DFT results

When InGa₃Al₂As₆ (P3m1, no. 156) is calculated with DFT (PBEsol) (remark: doubtful: the gap is so narrow that the bands may be inverted), the hole mass (harmonic mean over directions) is 0.129 m_e.
We ran PW91 on BiIn₃O₆ (R3, no. 146) ((112̄0) in-plane biaxial strain of -1.2%) (remark: doubtful) and found that its hole mass (harmonic mean over directions) is 2.416 m_e.
When Ag₂In₂GeS₆ (Cc, no. 9) (sheared by +3.38% between the [010] and [001] axes) is calculated with DFT (PBEsol), the hole mass (harmonic mean over directions) is 0.932 m_e, the energy relative to the unstrained cell is 1.645 meV/atom and the shear stress is 0.696 GPa.
We ran DFT (PBE) on MgPb4SSe4 (I4mm) (+1.6% biaxial strain in the (110) plane) and found that its hole mass (harmonic mean over directions) is 0.256 m_e, its energy relative to the unstrained cell is 4.404 meV/atom and its mean in-plane stress, positive in tension is 1.506 GPa.
We ran DFT (LDA) on AlTaO₄ (Cmc2₁, no. 36) (uniaxially strained by -1.5% along [001]) (remark: doubtful) and found that its hole mass (harmonic mean over directions) is 1.241 m_e.
We ran DFT (LDA) on ordered W₀.₅Mo₀.₅SSe (P6̄m2, no. 187) (uniaxially strained by -0.5% along [11̄00]) and found that its hole mass (harmonic mean over directions) is 0.726 m_e, its energy relative to the unstrained cell is 0.306 meV/atom and its uniaxial stress, positive in tension is -1.093 GPa.
We ran GLLB-SC on K₂AgBi (Cmcm, no. 63) (uniaxially strained by +0.75% along [100]) (remark: doubtful) and found that its hole mass (harmonic mean over directions) is 1.710 m_e.
When half-Heusler TiNiSi is calculated with DFT (PBEsol), the hole mass (harmonic mean over directions) is 1.139 m_e.
We ran DFT (r2SCAN) on zircon-type ScPO4 (I41/amd) (+1.5% uniaxial strain along [110]) (remark: doubtful) and found that its hole mass (harmonic mean over directions) is 2.527 m_e.
We ran AM05 on TaNbO5 (Cm) and found that its hole mass (harmonic mean over directions) is 2.161 m_e.
When Tl₂SnSe₃ (P1̄, no. 2) is calculated with DFT (LDA), the hole mass (harmonic mean over directions) is 0.326 m_e.
We ran DFT (LDA) on a two-dimensional (2D) nanosheet of ordered W₀.₂₅Mo₀.₇₅O₃ (under an in-plane biaxial strain of -2%) and found that its hole mass (harmonic mean over directions) is 1.163 m_e.
When B2NP (P-6m2) (at 2 GPa) is calculated with PBE+D3, the hole mass (harmonic mean over directions) is 0.091 m_e.
We ran DFT (r2SCAN) on LaPbAlTiO₆ (P4₂/mmc, no. 131) (-3% biaxial strain in (001), no Poisson relaxation) and found that its hole mass (harmonic mean over directions) is 0.740 m_e, its energy relative to the unstrained cell is 34.41 meV/atom and its mean in-plane stress, positive in tension is -16.69 GPa.
We ran DFT (PBEsol) on Sr₂Hf₂O₅Te (I422, no. 97) (under 4 GPa) and found that its hole mass (harmonic mean over directions) is 0.333 m_e.
When SbFeO₂F₂ (C2/c, no. 15) (+2% biaxial strain in (100), no Poisson relaxation) is calculated with DFT (r2SCAN) (remark: doubtful), the hole mass (harmonic mean over directions) is 1.439 m_e.